Computed values

At the r²SCAN+rVV10 level, interstitial Ag in gamma-InSe in R3m shows a nearest-neighbor Ag-Se distance (charge state +1) of 2.79 Å.